Computed values

trigonal Pd2InSe3 (No. 164) by r2SCAN+rVV10 → formation energy -0.46 eV per atom
Mg8Ir7VF48 (R-3) by r²SCAN (remark: the magnetic order is undecided) → magnetic moment 0.06 μB per atom
orthorhombic bismuth metasilicate (No. 36), substitutional antimony impurity at the silicon site by r2SCAN, against HSE06's band edges → defect's donor level, below the conduction-band bottom 1.92 eV, defect's acceptor level, above the valence-band top 2.14 eV, defect's deepest level, from the nearer band edge 1.92 eV
Sn15VTe16 (Im-3m), (100) surface by r2SCAN+rVV10 → surface energy 0.36 J/m²
SrCu (P63/mmc) by optB86b-vdW → calculated band gap 0.00 eV
TaP (I41md) by r²SCAN → volume 15.7 Å³ per atom
cubic Rb2LiFeF6(311) surface (No. 225) by r2SCAN+U → surface energy 0.45 J/m²
monoclinic Zr2FeSi2 (No. 12) by r²SCAN → volume 16.3 Å³ per atom
NdCu4Si2 (P42/mnm) by r²SCAN → bulk modulus 121 GPa
Ta3MnFe8 (R3m), (01-15) surface by r²SCAN → surface energy 2.92 J/m²
Mg4Ag3Sn (Im-3m), (211) surface by r²SCAN → surface energy 0.79 J/m²
tetragonal Mg2HgCdSe4 (No. 121) by r2SCAN+rVV10 → bulk modulus 52 GPa
Hf3ZrC2 (R-3m) by r2SCAN+rVV10 → mean surface energy of the equilibrium shape 2.38 J/m², share of the equilibrium shape on its main form of face 66.4 %, flatness of the equilibrium shape 1.01, elongation of the equilibrium shape 1, sphericity of the equilibrium shape 0.91, formation energy of a 5 nm particle -0.449 eV per atom
tetragonal BaCu8Si4 (No. 140) by r²SCAN → mean energy of a set of vacancies 1.46 eV
trigonal YCrTeO6 (No. 163) by r2SCAN+U → shear modulus 80 GPa, Young's modulus 205 GPa
orthorhombic MgZnSe2 (No. 31) by r2SCAN+rVV10 → bulk modulus 58 GPa
Cd2ZnO3 (P-3m1) by HSE06+D3 → calculated least direct gap 1.72 eV, calculated band gap with spin-orbit coupling 1.35 eV, density 8.10 g/cm³, energy above competing phases 63 meV/atom
Mg2HgS3 (Cmc21), (110) surface by r2SCAN+rVV10 → semilocal ionisation energy 6.65 eV, semilocal electron affinity 4.23 eV
Gd3ScO6 (Cmc21) by r²SCAN (remark: the magnetic order is undecided) → magnetic moment 0.00 μB per atom
tetragonal Tl9SbTe6(310) surface (No. 79) by r2SCAN+rVV10 (remark: perhaps lowered by a distortion) → surface energy 0.35 J/m²
Sr6ScCr(BO3)6 (R-3) by HSE06 (remark: the magnetic order is undecided) → largest atomic moment 2.45 μB, magnetisation 0.09 T, lead of parallel spins over the best other order 0.0 meV per magnetic atom
monoclinic HfTi5C4 (No. 12) by r²SCAN → shear modulus 115 GPa, Young's modulus 285 GPa
monoclinic InAsTe3 (No. 11) by vdW-DF-cx → exfoliation energy 24.2 meV/Å²
Sb3TeSe6 (P21/m) by r2SCAN+rVV10 → magnetic moment 0.00 μB per atom
GeCN3H6I3 (P21/c) by r2SCAN+rVV10 → formation energy -0.36 eV per atom
tetragonal Cd2GeS4 (No. 121) by HSE06+D3 → calculated band gap 3.21 eV
trigonal Ta2NbTe6 (No. 162) by vdW-DF3-opt2 → magnetic moment 0.00 μB per atom
rhombohedral magnesium carbodiimide(01-12) surface (No. 166) by the study of adsorption in HSE06 (starting from r2SCAN's structures) → adsorption energy of O by HSE06 3.47 eV, adsorption energy of S by HSE06 1.79 eV
monoclinic CuC3N7H2 (No. 14) by r2SCAN+rVV10 → elongation of the equilibrium shape 1.06, flatness of the equilibrium shape 1.86, share of the equilibrium shape on its main form of face 43 %, mean surface energy of the equilibrium shape 0.38 J/m², formation energy of a 5 nm particle 0.172 eV per atom, sphericity of the equilibrium shape 0.84
Ag2CuPSe4 (I-4) by r2SCANh → calculated least direct gap 1.32 eV, density 5.58 g/cm³, energy above competing phases 9 meV/atom
Al2GeSe (I-42d) by HSE06 → complexity factor of the holes in HSE06 6.3, hole mass in HSE06, in the lightest direction 0.57 mₑ, hole mass in HSE06, in the heaviest direction 0.82 mₑ, least vertical distance from the holes' band to the next, near its edge, in HSE06 0.02 eV, assured complexity factor of the holes in HSE06 1.9, assured density-of-states mass of the holes in HSE06 1.54 mₑ
CsRe(PO4)2 (P-3) by r²SCAN → bulk modulus 31 GPa